Calculated properties

1. methylated amorphous SiO2 with 2.8 Si-CH3/nm² and 1.4 OH/nm² (model of SiOCH), reaction O-H* + Ru(EtCp)2 → O-Ru(EtCp)* + EtCpH (Ru(EtCp)2 = bis(ethylcyclopentadienyl)ruthenium) at a full inhibitor layer of hexamethyldisilazane (bound by SiMe3(NHSiMe3) + H* → SiC3H9* + SiC3H11N; 0.7 per nm²), supercell area 1.45 nm², p_gas = 10 Pa: transition-state theory on r2SCAN+rVV10 (remark: not checked against measurements; one patch of a glass that a learned potential made; the slab may have a lower form; with estimated vibrations) log10(k_des/s⁻¹) of the gaseous product at 250 °C 4.9, log10 of the reactive uptake coefficient at 250 °C -24.0